RhAgK2Cl6 [#164]; r2SCAN+rVV10; electron effective mass 1.40 m_e
Ir2FeY2 [#71]; r2SCAN + SOC; MCA constant 3.41 MJ/m³; magnetocrystalline anisotropy energy 2.1 meV per magnetic atom
NiGeTaO6 [#102]; r2SCAN+U; in-plane (ab) electron effective mass 1.5 m_e; me*[001] 12 m_e
Bi2NaRbO4 [#5]; r2SCAN shifted to the HSE06 gap; refractive index at 589 nm for light polarized along b 1.96; n (λ = 589 nm, E nearly ⊥ bc) 2.02; refractive index at 6° from [001] at a wavelength of 589 nm 2.14
In7Pt2Y [#139]; r²SCAN; shortest Pt–In bond length 2.73 Å; dNN(In–In) 3.12 Å; shortest Y–In bond length 3.24 Å
InCuTi [#194]; r²SCAN; ε2^inter(3 eV) 8.5; ε2^inter(5 eV) 12
Al3Cu2La3 [#63]; r²SCAN; aluminum 3p occupation number per atom 2.2; Al 3p-band center vs. EF (occupied states) -1.86 eV
RuCoSc2 [#123]; r²SCAN (remark: metallic, and in good metals electrons carry most of the heat); carrier thermal conductivity at 300 K according to the Wiedemann–Franz law 160 W m-1 K-1; B/G ratio 1.95; longitudinal sound velocity 5.55 km/s; sound velocity vT (shear mode) 3.06 km/s; average sound velocity 3.41 km/s; θD 403 K; κph,min 1.0 W m-1 K-1
BiAu2Ba2As [#187]; r2SCAN+rVV10; L* 74; CIELAB red-green coordinate a* -1; CIELAB b* 6; CIELAB chroma 7
W2MnFe3 [P63/mmc]; r²SCAN; electronic density of states at the Fermi level N(EF) 0.76 per eV per atom
NdTe2Se [Cmcm]; r2SCAN+rVV10; neodymium 5d occupation number per atom 1.9; tellurium 5s occupation number per atom 1.9; Te 5s-band center vs. EF (occupied states) -11.46 eV; tellurium 5p occupation number per atom 4.1; Te 5p-band center vs. EF (occupied states) -3.20 eV; selenium 4p occupation number per atom 4.7
CrK3Rb3I8 [#12]; r2SCAN+U+rVV10; mean atomic spin moment of chromium including its induced spin density 4 μ_B
Pt2Pd6Cr [#2]; r²SCAN; absolute local spin moment on Cr including SOC 3.16 μ_B
NiPt4Cu [P4/mmm]; r²SCAN; electronic density of states at the Fermi level N(EF) 0.67 per eV per atom
Cr8Mn3CuSe16 [#160]; r²SCAN; mean Cu Bader volume 15.6 Å^3; mean Mn Bader volume 15.0 Å^3; mean Cr Bader volume 10.8 Å^3; mean Se Bader volume 27.9 Å^3
Co5CuTe8 [#216]; r²SCAN; principal EFG component Vzz at the Cu site 0.00 ×10²¹ V/m²